DFT results

AgIn₂Pt (P4/mmm, tetragonal); LAK (remark: doubtful: it includes the strain energy of another functional's geometry); ΔEf -0.17 eV atom⁻¹
CaP₂RhRu (I4̄m2, tetragonal); DFT (r2SCAN); ΔEf -1.05 eV atom⁻¹
zirconium monosulfide (ZrS) (P6̄2m, hexagonal); BLYP; ΔEf -1.42 eV atom⁻¹
Al₄AsSb₃ (P4̄3m, cubic); DFT-PBEsol; ΔEf -0.18 eV atom⁻¹
Pb2Mg2STe2Se (Amm2); hybrid DFT (HSE06); ΔEf -0.80 eV atom⁻¹
KLiMgTe₂ (P3m1, trigonal); vdW-DF3-opt2; ΔEf -1.08 eV atom⁻¹
BrSY (Pmmn, orthorhombic); MACE-MPA-0 (machine-learned potential) (remark: doubtful: it includes the strain energy of another functional's geometry); ΔEf -2.10 eV atom⁻¹
LiAl2 (Fm-3m); RPA@r2SCAN; ΔEf 0.16 eV atom⁻¹
Al₂Ir₂NiTi₃Zn (Amm2, orthorhombic); DFT-PBEsol; ΔEf -0.71 eV atom⁻¹
Cs₆Fr₂SeTe₃ (Fmm2, orthorhombic); PET-MAD-S 1.6 (machine-learned potential); ΔEf -1.24 eV atom⁻¹
N₄TiY₃ (Pm, monoclinic); DFT (r2SCAN); ΔEf -1.74 eV atom⁻¹
Mg₂S₃TeZn₂ (Amm2, orthorhombic); MACE-MPA-0 (machine-learned potential); ΔEf -0.94 eV atom⁻¹
Fe₃PbSi₂ (P6̄m2, hexagonal); r2SCAN+rVV10; ΔEf 0.17 eV atom⁻¹
AsLaOPt (P4/nmm, tetragonal); r2SCAN+rVV10; ΔEf -2.05 eV atom⁻¹
CGaSc₂Y (P4/mmm, tetragonal); AM05; ΔEf -0.60 eV atom⁻¹
LiPSr (P4/nmm, tetragonal); PET-OMat-S (machine-learned potential); ΔEf -1.00 eV atom⁻¹